Calculated properties

Wulff-shaped particle of α-PbO2-type (Pbcn) GeO2, with water at a chemical potential of -1.0 eV from a free molecule's energy at 0 K, from bulk and surface energies alone / r2SCAN+rVV10 (remark: this method missed its lab check; rough under about 2 nm) / equivalent sphere diameter below which it is more stable than the rutile (P42/mnm) phase (at that phase's density): 1.3 nm